| Compound | Space group | System | Method | Remark | Result |
|---|---|---|---|---|---|
| BaSr2Ag6 | P6/mmm | Ba_{Sr}^×, 27 atoms per supercell, pure elements as reference | r²SCAN | - | defect formation energy -0.07 eV |
| CoNiInSb (100) | P21 | t_film = 19.4 Å | r²SCAN | - | mean distance to the nearest neighbour 2.539 Å; distance between the film's outermost nuclei 18.98 Å; shortest distance between two atoms 2.481 Å |
| Cs2Cd2OSe2 (010) | C2/m | t_film = 6.5 Å | GGA-PBEsol | - | ionization potential 4.43 eV |
| Sc4Ir2In | R-3m | Vac_{In}^×, 49 atoms per supercell | SG4 | - | density of states within about 0.4 eV of the Fermi level 0.680 states/eV per atom |
| Ti2Ta2Zn (010) | Fmmm | t_film = 8.7 Å | GGA-PBEsol | - | density of states within about 0.2 eV of the Fermi level 1.411 states/eV per atom |
| Nb3WO6 | P1 | H_{i}^×, 30 atoms per supercell | SG4 | doubtful: the cells may differ in a second way, such as a distortion that only some of them made, so their differences needn't come from the stated change | density of states within about 0.4 eV of the Fermi level 0.390 states/eV per atom |
| CsSiTe3 | Cc | P_{Si} (site 1 of 2), 1 out of 8 | r2SCAN+rVV10 | doubtful: it includes the strain energy of another functional's geometry | substitution energy 1.33 eV |
| BeZnMg6S8 | Amm2 | - | PET-OMat-S+D3(BJ) (machine-learned potential) | - | volume 20.7 Å³ per atom |